DFT results

## ordered PtSe1.2Te0.8 (P-3m1)
rVV10 results
stiffness matrix element C33: 49.31 GPa
stiffness matrix element C44: 28.32 GPa
Hill-averaged Poisson ratio: 0.272

## Ta2CuCS2 (P3m1)
PBEsol results
stiffness matrix element C33: 324.0 GPa
stiffness matrix element C44: 70.97 GPa
Hill-averaged Poisson ratio: 0.302
polycrystalline P-wave velocity: 5.424 km s⁻¹
transverse acoustic velocity v_T in polycrystalline form: 2.887 km s⁻¹
elastic Debye temperature θ_D: 396.4 K

## La2AsBi (P4/mmm)
BLYP results
stiffness matrix element C33: 111.0 GPa
stiffness matrix element C44: 23.58 GPa
Hill-averaged Poisson ratio: 0.239
polycrystalline P-wave velocity: 3.718 km s⁻¹
transverse acoustic velocity v_T in polycrystalline form: 2.177 km s⁻¹
elastic Debye temperature θ_D: 219.0 K

## V4Fe2NiPtSn4 (I-4)
HSE06 results
stiffness matrix element C33: 276.3 GPa
stiffness matrix element C44: 33.57 GPa
Hill-averaged Poisson ratio: 0.390
polycrystalline P-wave velocity: 5.037 km s⁻¹
transverse acoustic velocity v_T in polycrystalline form: 2.141 km s⁻¹
elastic Debye temperature θ_D: 282.8 K

## MoPd5Si4 (P4/mmm)
r2SCAN results
stiffness matrix element C33: 223.9 GPa
stiffness matrix element C44: 39.76 GPa
Hill-averaged Poisson ratio: 0.407
polycrystalline P-wave velocity: 5.202 km s⁻¹
transverse acoustic velocity v_T in polycrystalline form: 2.056 km s⁻¹
elastic Debye temperature θ_D: 287.2 K

## K2GeCl6 (I4/m)
PBEsol results
stiffness matrix element C33: 18.58 GPa
stiffness matrix element C44: 5.44 GPa
Hill-averaged Poisson ratio: 0.331
polycrystalline P-wave velocity: 2.897 km s⁻¹
transverse acoustic velocity v_T in polycrystalline form: 1.455 km s⁻¹
elastic Debye temperature θ_D: 165.1 K

## ordered Sr0.25Ca0.75Mg (P4/mmm)
PBEsol results
stiffness matrix element C33: 34.07 GPa
stiffness matrix element C44: 23.84 GPa
Hill-averaged Poisson ratio: 0.254
polycrystalline P-wave velocity: 4.689 km s⁻¹
transverse acoustic velocity v_T in polycrystalline form: 2.692 km s⁻¹
elastic Debye temperature θ_D: 281.9 K

## HfRuIn5 (P4/mmm)
PBEsol results
stiffness matrix element C33: 144.1 GPa
stiffness matrix element C44: 42.17 GPa
Hill-averaged Poisson ratio: 0.333
polycrystalline P-wave velocity: 3.925 km s⁻¹
transverse acoustic velocity v_T in polycrystalline form: 1.966 km s⁻¹
elastic Debye temperature θ_D: 237.7 K